DFT results

## ZrSi2O6 (C2/c), Nb on Zr's site
r2SCAN with HSE06 band edges results
number of unpaired electrons in the +1 charge state: 0.00
number of unpaired electrons in the 0 charge state: 1
number of unpaired electrons in the -1 charge state: 2
number of unpaired electrons in the -2 charge state: 3

## In₂Ba₄Te₂S₅ (P4/mbm), neutral Ba vacancy defect, at (0.16, 0.66, 0), Wyckoff 4g, in the Ba-rich regime
r2SCAN+rVV10 results
total magnetic moment change ΔM: 0.0 Bohr magnetons

## Sn₂Mg₂As₃P (1 0 0) (C2), outermost layer half a layer of As, subsurface MgSn, from the bulk band edges
DFT-HSE06 results
valence band maximum below the vacuum level: 5.60 eV

## Zr6Pd7Al16 (Fm-3m), (110) surface, ending in half a plane of Al over 2 Zr and, on the other side, ending in half a plane of Al over Zr2Pd3Al8
DFT-r2SCAN results
mean specific surface energy: 1.82 J/m²
tensile surface stress averaged over both faces and all in-plane directions: 2.2 N/m

## Y₂O₂CN₂ (10-10) (P6₃/mmc), outermost layer half a layer of CN₂, subsurface YO
DFT-r2SCAN results
computed electronic band gap of the surface: 3.77 eV

## Al₁₀Mn (1 1 0) (Fd-3m), outermost layer 5 Al, subsurface 2 Al
DFT-r2SCAN results
electron work function: 4.26 eV

## Ti₂Bi₂O₇ (C2/m), Ti vacancy defect
DFT-HSE06 results
remark: further charges may be stable
(3+/2+) triple donor level above the valence band: 0.57 eV
(3+/2+) triple donor level below the conduction band: 3.28 eV
(2+/0) transition level above the valence band: 0.82 eV
(2+/0) transition level below the conduction band: 3.03 eV
(0/−) acceptor level above the valence band: 1.46 eV
(0/−) acceptor level below the conduction band: 2.39 eV

## Pt0.619W0.381Se2 (P-3m1), random alloy
r2SCAN+rVV10 results
formation energy: -0.40 eV atom⁻¹

## Sr2CdWO6 (P21/c), (001) surface, ending in O over 2 Sr and, on the other side, ending in 2 O over CdW
DFT-r2SCAN results
mean specific surface energy: 1.15 J/m²
offset of occupied surface levels above the VB edge: 0.50 eV
tensile surface stress averaged over both faces and all in-plane directions: 1.1 N/m

## Ba2Bi3 (Immm), (001) surface, ending in Ba over 3 Bi
r2SCAN+rVV10 results
perpendicular relaxation of the outermost barium atoms away from the slab's central plane: -0.36 Å

## Mg2Co2AgZn5 (P4/mbm), neutral Mg vacancy, Mg-rich
DFT-r2SCAN results
defect formation energy (no ionic relaxation): 1.71 eV
total magnetic moment change ΔM: 1.4 Bohr magnetons

## Cs₃SbS₄·H₂O (1 0 0) (P2₁/c), outermost layer S, subsurface Cs, from the bulk band edges
r2SCAN+rVV10 results
valence band maximum below the vacuum level: 5.35 eV

## SnS2 (R-3m), Al on Sn's site, site 6c at 0 0 0.44
r2SCAN+rVV10 with HSE06 band edges results
zero-phonon line (ZPL) for electron capture at q = 0: 1.58 eV
Franck–Condon shift for electron capture at charge 0: 0.58 eV
average phonon energy ⟨ħω⟩ for electron trapping at a defect of charge 0: 30 meV
lower limit of the Huang-Rhys parameter for electron capture at q = 0: 19.3
classical barrier for electron capture by multiphonon emission at a center of charge 0: 0.43 eV
vertical emission energy for radiative electron capture by the 0 state: 1.00 eV

## Ba12Ga3O4 (Im-3), (100) surface, ending in half a plane of O over 2 Ba
r2SCAN+rVV10 results
tensile surface stress τ averaged over in-plane directions: -0.2 N/m

## ZnTe, Vac_Te-mediated Cl_Te diffusion, zinc-blende, 3+ charge state
DFT-HSE06 results
remark: The guest and the vacancy have formal charges of one sign, so they may repel, and be kept together only by the definition; The lowest form's or the saddle's largest moves, in the smaller cell and then in HSE06, add up to over 0.8 Å, so HSE06's value is less sure; this method missed its lab check
three-dimensional diffusion barrier: 1.36 eV

## Cd₂HgS₃ (Cmc2₁), In at the Cd position
DFT-HSE06 results
(+/0) donor level above the valence band: 1.60 eV
(+/0) donor level below the conduction band: 0.01 eV